First-principles data

| crystal | system | method | remark | segregation energy from the film's middle (negative if favorable) [eV per Ge] |
|---|---|---|---|---|
| a free-standing (101) film of 6 cation layers cut from tetragonal (P42/nmc) Hf0.5Zr0.5O2 | indexed on a 3.6 × 3.6 × 5.2 Å cell, Hf and Zr in alternate planes, with 2 H2O taken up on each face, doped with 1 Ge for Hf per 45 Å² cell, dopants in the outermost cation layer at the face with the higher vacuum level before doping | one-shot HSE06 on r²SCAN+rVV10 orbitals and geometries | the same calculation in r2SCAN+rVV10 missed its lab check | -0.322 |
| 6-cation-layer rutile (P42/mnm) TiO2(110) slab in vacuum | 2×1 cell, bare, doped with 1 Ge for Ti per 38 Å² cell, dopants in the second cation layer | LDA on r²SCAN+rVV10 geometries | the same calculation in r2SCAN+rVV10 missed its lab check | -0.018 |